Computed values

When the band of the symmetric Ge-H stretch of GeH3 bonded to Ge (one mode per cell) at the reacting site after the step GeH4(g) → GeH3* + H* (at the two atoms of one dimer (bare Ge and bare Ge)) on otherwise H-passivated Si(001)-(2×1) surface (cell area 2.4 nm²) is calculated with r²SCAN+rVV10 (remark: not checked against measurements; this method's intensities are noisy on Si and Ge, and weak ones by twofold or more; the product may have lower forms), the IR band intensity per simulation cell (electric field along the surface normal) is 28 km/mol.
We ran r²SCAN+rVV10 on the band of the bend of OH bonded to Si (mixed with the motion of the slab's own bonds; the lower in wavenumber of 2 such; one mode per cell) at the reacting site before the step O-H* + O-MoCl4* → (O)2MoCl3* + HCl (earlier: MoCl5 binds at O-H and loses Cl as HCl) on a-SiO$_2$ with 4.1 surface OH sites per nm² (cell area 1.5 nm²) (remark: not checked against measurements; one small patch, and a learned potential made the glass; less sure, as it couples to atoms that were held) and found that its IR band intensity per simulation cell (electric field along the surface normal) is 1.1 km/mol.